Calculated properties

r2SCAN+rVV10 run on alpha-Mg3Bi2 in P-3m1 finished: rms vibrational amplitude of magnesium in the c direction at 298 K = 0.143 angstrom, rms thermal displacement of Mg atoms normal to the c axis at 298 K = 0.147 angstrom, rms vibrational amplitude of bismuth in the c direction at 298 K = 0.113 angstrom, rms thermal displacement of Bi atoms normal to the c axis at 298 K = 0.126 angstrom
r2SCAN+U run on melilite-type Sr2CoGe2O7 finished: rms vibrational amplitude of oxygen in the c direction at 298 K = 0.094 angstrom, rms thermal displacement of O atoms normal to the c axis at 298 K = 0.123 angstrom
DFT (r2SCAN) run on sodium palladium sulfide (Na2PdS2) in Cmc2_1 finished: rms vibrational amplitude of Na in the a direction at 298 K = 0.141 angstrom, rms displacement of Na along the b axis at 298 K = 0.133 angstrom, rms vibrational amplitude of sodium in the c direction at 298 K = 0.151 angstrom, rms vibrational amplitude of Pd in the a direction at 298 K = 0.079 angstrom, rms displacement of Pd along the b axis at 298 K = 0.099 angstrom, rms vibrational amplitude of palladium in the c direction at 298 K = 0.098 angstrom
DFT (r2SCAN) run on Y3Ge5 in Fdd2 finished: rms vibrational amplitude of Y in the a direction at 298 K = 0.079 angstrom, rms displacement of Y along the b axis at 298 K = 0.080 angstrom, rms vibrational amplitude of yttrium in the c direction at 298 K = 0.081 angstrom, rms vibrational amplitude of Ge in the a direction at 298 K = 0.099 angstrom, rms displacement of Ge along the b axis at 298 K = 0.101 angstrom, rms vibrational amplitude of germanium in the c direction at 298 K = 0.097 angstrom
DFT (r2SCAN) run on Sr2TmSbO6 in P21/c finished: rms vibrational amplitude of Sr in the a direction at 298 K = 0.083 angstrom, rms displacement of Sr along the b axis at 298 K = 0.088 angstrom, rms vibrational amplitude of strontium in the c direction at 298 K = 0.083 angstrom, rms vibrational amplitude of Tm in the a direction at 298 K = 0.058 angstrom, rms displacement of Tm along the b axis at 298 K = 0.058 angstrom, rms vibrational amplitude of thulium in the c direction at 298 K = 0.058 angstrom
DFT (r2SCAN) run on high-temperature clinoenstatite (MgSiO3) in C2/c finished: rms vibrational amplitude of O in the a direction at 298 K = 0.079 angstrom, rms displacement of O along the b axis at 298 K = 0.085 angstrom, rms vibrational amplitude of oxygen in the c direction at 298 K = 0.076 angstrom
r2SCAN+rVV10 run on MgInGaSe4 in I-4 finished: rms vibrational amplitude of magnesium in the c direction at 298 K = 0.131 angstrom, rms thermal displacement of Mg atoms normal to the c axis at 298 K = 0.118 angstrom, rms vibrational amplitude of indium in the c direction at 298 K = 0.106 angstrom, rms thermal displacement of In atoms normal to the c axis at 298 K = 0.120 angstrom, rms vibrational amplitude of gallium in the c direction at 298 K = 0.108 angstrom, rms thermal displacement of Ga atoms normal to the c axis at 298 K = 0.107 angstrom
DFT (r2SCAN) run on lithium strontium iridium oxide (LiSr3IrO6) in C2/c finished: rms vibrational amplitude of Li in the a direction at 298 K = 0.132 angstrom, rms displacement of Li along the b axis at 298 K = 0.145 angstrom, rms vibrational amplitude of lithium in the c direction at 298 K = 0.151 angstrom, rms vibrational amplitude of Sr in the a direction at 298 K = 0.078 angstrom, rms displacement of Sr along the b axis at 298 K = 0.077 angstrom, rms vibrational amplitude of strontium in the c direction at 298 K = 0.076 angstrom